Computed values

SevenNet-l3i5 (machine-learned potential) gives MgHgZn2S4 in P3m1 (P3m1 order with 40% unlike pairs) a mean atomic volume of 22.6 A^3/atom.

PET-OMat-S (machine-learned potential) predicts that orthorhombic RuNi₅Cu₂Al₈ in Cmmm, orthorhombic has a mean atomic volume of 12.5 A^3/atom.

PBE+D3(BJ) predicts that orthorhombic B₄N₃As in Pmm2, orthorhombic has a mean atomic volume of 10.9 A^3/atom.

DFT (PBEsol) gives rhombohedral Hg₂SeTe in R3̄m, rhombohedral a mean atomic volume of 25.0 A^3/atom.